According to PBEsol, a neutral tungsten monovacancy (V_W) in δ-WN [P6̄m2] (36-atom supercell, W-rich conditions) (remark: doubtful: it includes the strain energy of another functional's geometry) has a formation energy of -2.4 eV.

According to MACE-MPA-0 (machine-learned potential), a neutral Te vacancy in BiAgSeTe [R3m] (28-atom cell, from the pure elements) has a formation energy of 1.3 eV.

According to TPSS, a neutral titanium-on-magnesium antisite defect (Ti_Mg) in MgB₂TiO₆ [R3̄] (pure-element reservoirs, 40-atom supercell) (remark: doubtful: it includes the strain energy of another functional's geometry) has a formation energy of 0.9 eV.

According to rev-vdW-DF2, a neutral oxygen monovacancy (V_O) (2-fold site) in MgPb₃O₄ [P4mm] (pure-element reservoirs, 32-atom supercell) has a formation energy of 4.8 eV.

According to vdW-DF-cx, a neutral tungsten-on-molybdenum antisite defect (W_Mo) (site 1 of 3) in ordered W₀.₂₅Mo₀.₇₅S₂ [Pmm2] (pure-element reservoirs, 24-atom supercell) (remark: doubtful: it includes the strain energy of another functional's geometry) has a formation energy of 0.2 eV.

At the PBEsol level, a neutral interstitial hydrogen atom (Hᵢ) in ordered W₀.₇₅Mo₀.₂₅Si₂ [C2/m] (pure-element reservoirs, 36-atom supercell) (remark: doubtful: it includes the strain energy of another functional's geometry) shows a formation energy of 1.2 eV.

According to r2SCAN+D3(BJ), a neutral H interstitial in fluorite-type LaH2 [Fm-3m] (48-atom cell, H-rich) (remark: doubtful: it includes the strain energy of another functional's geometry) has a formation energy of -0.6 eV.

At the r2SCAN level, a neutral interstitial nitrogen atom (Nᵢ) in φ-AgIn₂ [I4/mcm] (24-atom supercell, Ag-rich conditions) (remark: doubtful: it includes the strain energy of another functional's geometry) shows a formation energy of 1.3 eV.

At the PBE+D3(BJ) level, a neutral tungsten monovacancy (V_W) (next to 5 Se and 1 Te) in ordered W₀.₇₅Mo₀.₂₅SeTe [Cm] (pure-element reservoirs, 24-atom supercell) shows a formation energy of 4.1 eV.

According to PBEsol, a neutral germanium-on-selenium antisite defect (Ge_Se) (site 1 of 4) in ordered Hg₂Sn₀.₅Ge₀.₅Se₄ [C2] (pure-element reservoirs, 28-atom supercell) (remark: doubtful: it includes the strain energy of another functional's geometry) has a formation energy of 1.3 eV.

At the optB88-vdW level, a neutral lanthanum monovacancy (V_La) in LaSc₃N₄ [Cmmm] (pure-element reservoirs, 32-atom supercell) (remark: doubtful: it includes the strain energy of another functional's geometry) shows a formation energy of 6.2 eV.

At the MACE-MPA-0 (machine-learned potential) level, a neutral Ge vacancy (site 2 of 5) in SiGe [Cm] (30-atom cell, Si-rich) shows a formation energy of 2.0 eV.

At the PBE+D3(BJ) level, a neutral Mg vacancy (3-fold site) in Li2Mg2BiAs [Pmm2] (36-atom cell, from the pure elements) (remark: doubtful: it includes the strain energy of another functional's geometry) shows a formation energy of 1.6 eV.

According to r2SCAN, a neutral tungsten-on-niobium antisite defect (W_Nb) in NbW₃ [Cmmm] (36-atom supercell, W-rich conditions) has a formation energy of -0.2 eV.

At the PBEsol level, a neutral strontium monovacancy (V_Sr) (site 2 of 2) in ordered Sr₂Mg₀.₅Zn₀.₅N₂ [Cmmm] (pure-element reservoirs, 30-atom supercell) (remark: doubtful) shows a formation energy of 5.0 eV.

At the r2SCAN level, a neutral indium-on-scandium antisite defect (In_Sc) in YSc₂InN₄ [R3̄m] (pure-element reservoirs, 32-atom supercell) shows a formation energy of 4.5 eV.

According to LDA, a neutral niobium monovacancy (V_Nb) in NbS₂Cl₂ [C2/m] (pure-element reservoirs, 30-atom supercell) (remark: doubtful: it includes the strain energy of another functional's geometry) has a formation energy of 5.7 eV.

At the PBE level, a neutral monovacancy (V_Si) (site 3 of 3) in open-framework Si (Si24) (pure-element reservoirs, 36-atom supercell) shows a formation energy of 3.4 eV.

At the PET-MAD-S 1.6 (machine-learned potential) level, a neutral Te interstitial in WMoTe4 [P-3m1] (36-atom cell, from the pure elements) (remark: doubtful: it includes the strain energy of another functional's geometry) shows a formation energy of 2.3 eV.

At the PBEsol level, a neutral Si vacancy (site 3 of 3) in GeSi3C3Sn [R3m] (32-atom cell, from the pure elements) (remark: doubtful) shows a formation energy of -0.7 eV.

According to MACE-MPA-0 (machine-learned potential), a neutral Ti vacancy (site 2 of 3) in Ti3TaAl8 [Imm2] (24-atom cell, from the pure elements) has a formation energy of 2.1 eV.

According to r2SCAN, a neutral gallium-on-indium antisite defect (Ga_In) (site 1 of 2) in In₂GaAl₃N₆ [P3m1] (pure-element reservoirs, 36-atom supercell) (remark: doubtful: it includes the strain energy of another functional's geometry) has a formation energy of -1.4 eV.

According to PBEsol, a neutral As vacancy (next to 1 Ga and 3 In) in InGaAs2 [P3m1] (36-atom cell, from the pure elements) has a formation energy of 1.7 eV.

According to LAK, a neutral platinum interstitial (Ptᵢ) in PtCuAl₃ [P3̄m1] (pure-element reservoirs, 30-atom supercell) (remark: doubtful: it includes the strain energy of another functional's geometry) has a formation energy of -1.9 eV.

At the SevenNet-l3i5 (machine-learned potential) level, a neutral ruthenium monovacancy (V_Ru) in RuIrCo [P3m1] (pure-element reservoirs, 27-atom supercell) shows a formation energy of 1.7 eV.

At the r2SCAN level, a neutral zirconium monovacancy (V_Zr) (site 2 of 2) in Zr₂NbMoN₄ [Pmm2] (pure-element reservoirs, 32-atom supercell) shows a formation energy of 3.9 eV.

At the revPBE level, a neutral interstitial fluorine atom (Fᵢ) in Y₃LuO₆ [R3] (pure-element reservoirs, 30-atom supercell) (remark: doubtful: it includes the strain energy of another functional's geometry) shows a formation energy of -0.7 eV.

At the PBE level, a neutral N vacancy (site 2 of 3) in AlB4N3P2 [Cm] (30-atom cell, from the pure elements) (remark: doubtful: it includes the strain energy of another functional's geometry) shows a formation energy of 3.7 eV.

According to MACE-MPA-0 (machine-learned potential), a neutral nitrogen interstitial (Nᵢ) in Nb₄CN₂ [I4̄m2] (pure-element reservoirs, 35-atom supercell) has a formation energy of -1.1 eV.

According to PBEsol, a neutral nitrogen monovacancy (V_N) (site 4 of 8) in GeSi₂N₄ [Pm] (pure-element reservoirs, 28-atom supercell) has a formation energy of 2.6 eV.

According to PBEsol, a neutral arsenic monovacancy (V_As) (site 3 of 4) in a sheet of As₂S₃ (20-atom supercell, S-rich conditions) (remark: doubtful) has a formation energy of 1.1 eV.

At the PET-OMAD-S (machine-learned potential) level, a neutral carbon monovacancy (V_C) (site 3 of 6) in SnSi₅C₆ [Cm] (pure-element reservoirs, 36-atom supercell) shows a formation energy of 3.0 eV.